DFT results

When Mg<sub>7</sub>Ge<sub>7</sub>C<sub>2</sub>N<sub>12</sub> in No. 2 (middle impurity pair) is calculated with DFT (PBEsol), the minimum C–C separation is 3.278 Å.